Computed values

| Crystal | Space group | Case | Functional | Remark | Result |
|---|---|---|---|---|---|
| Mn$_4$AuZn$_3$ | P4/mmm, No. 123 | +0.5% uniaxial strain parallel to [100] | DFT-PBEsol | - | density of states within about 0.2 eV of the Fermi level 0.609 states/eV per atom; spin polarisation near the Fermi level -33.57 %; largest spin moment on one atom 3.782 μB |
| Cr$_2$Fe$_2$C | P4/mmm, No. 123 | -2% uniaxial strain parallel to [001] | rev-vdW-DF2 | doubtful: the average over energy may be far from the value at the Fermi level itself, and can even change the other way | density of states within about 0.2 eV of the Fermi level 0.926 states/eV per atom |
| LiCuBi2S6 | R3 | +2.4% biaxial strain in the (0001) plane, other dimensions held | revPBE | - | density of states within about 0.2 eV of the Fermi level 0.707 states/eV per atom |
| CoPd$_3$Ge$_2$Si$_2$ | Pm, No. 6 | - | DFT-PBEsol | - | density of states within about 0.2 eV of the Fermi level 0.293 states/eV per atom |
| L12 NbRu$_3$ | - | - | DFT-PBEsol | - | density of states within about 0.2 eV of the Fermi level 1.102 states/eV per atom; mean Fermi velocity 4.840 10⁵ m/s; shear modulus (Hill average) 148.0 GPa; Young's modulus (Hill average) 380.7 GPa; elastic constant C11 435.9 GPa; elastic constant C12 227.7 GPa |
| Al$_4$TeSeP$_2$ | Fmm2, No. 42 | - | DFT-PBEsol | - | density of states within about 0.2 eV of the Fermi level 0.310 states/eV per atom |
| Li3Pb | Fm-3m | - | DFT-PBE | - | density of states within about 0.2 eV of the Fermi level 0.314 states/eV per atom; mean Fermi velocity 8.695 10⁵ m/s; shear modulus (Hill average) 17.25 GPa; Young's modulus (Hill average) 42.03 GPa; elastic constant C11 34.02 GPa; elastic constant C12 20.23 GPa |
| Co$_2$PtPdSi$_2$ | P-4m2, No. 115 | +4.5% [001] uniaxial strain, lateral dimensions fixed | DFT-PBE | - | density of states within about 0.2 eV of the Fermi level 0.562 states/eV per atom; energy relative to the unstrained cell 24.44 meV/atom; uniaxial stress, positive in tension 12.00 GPa |